Compound; System; Method; Remark; Strontium 3d initial-state core-level shift (CLS) in binding energy with respect to the pristine crystal, for the one atom with the lower value among 2 inequivalent types 2.9 Å from the center of the defect [eV]; Initial-state Sr 3d core-level binding energy shift relative to the pristine crystal for an atom 2.9 Å from the defect center (higher value of 2 inequivalent site types at that distance) [eV]; Strontium 3d initial-state core-level shift (CLS) in binding energy with respect to the pristine crystal, for the one atom with the lower value among 2 inequivalent types 3.0 Å from the center of the defect [eV]; Initial-state Sr 3d core-level binding energy shift relative to the pristine crystal for an atom 3.0 Å from the defect center (higher value of 2 inequivalent site types at that distance) [eV]; Defect-induced change in the 2p binding energy of one titanium atom 3.0 Å from the center of the defect (initial-state model, relative to the perfect crystal) [eV]; Initial-state contribution to the Sr 3d XPS binding-energy shift from the pristine crystal, averaged over 2 atoms 3.8 Å from the defect centre [eV]
tetragonal strontium titanate; oxygen–titanium divacancy, charge -2, on the O site with 2 Ti at 1.96 Å and 4 Sr at 2.67 to 2.85 Å; DFT (r2SCAN); such values missed their lab check, which had only other elements; -0.13; -0.06; -0.09; 0.03; -0.42; 0.12